Calculated properties

According to hybrid DFT (HSE06), a Fe$_{\mathrm{Si}}$ center in α-quartz SiO$_2$ (space group P3$_2$21) (charge 0, spin 2, about C2 symmetry, nucleus: O with 1 Si at 1.62 Å and 1 Fe at 1.74 Å, 1.74 Å from the atom with the most spin, mean of 2 alike) has a principal ¹⁷O hyperfine value (smallest in size) of -8.24 MHz, a principal ¹⁷O hyperfine value (middle in size) of -19.9 MHz, a principal ¹⁷O hyperfine value (largest in size) of -25.5 MHz and a core-polarization part of the isotropic ¹⁷O hyperfine coupling of 3.14 MHz.